First-principles data

Ti4SiN2 (P63/mmc), (10-10) surface | r2SCAN | surface energy per unit area 1.9 J/m²
YNi2Si2 (I4/mmm), (103) surface, no spin | r2SCAN | surface energy per unit area 1.6 J/m²
Ge4SiSe6 (Cc, No. 9), (31-1) surface plane | r²SCAN+rVV10 (remark: perhaps lowered by a distortion) | surface energy per unit area 0.3 J/m²
Pt6ZrSm (P4/mmm, No. 123), (001) surface plane | r2SCAN | surface energy per unit area 1.8 J/m²
Zn3TeS2 (I-4m2, No. 119), (100) surface plane | r²SCAN+rVV10 | surface energy per unit area 0.5 J/m²
SiO2 (Ibam, No. 72), (100) surface plane | r2SCAN | surface energy per unit area 1.4 J/m² [observed: SiO2 (phase not stated): mean surface energy = 0.2577 J/m² (powder, filler surface in air, sum of dispersion and polar components, gravimetric wetting measurement)]
HfTiAs (I4/mmm), (110) surface | r2SCAN | surface energy per unit area 1.8 J/m²
tetradymite-type Bi2TeSe2, (0001) surface plane | r²SCAN+rVV10 | surface energy per unit area 0.2 J/m²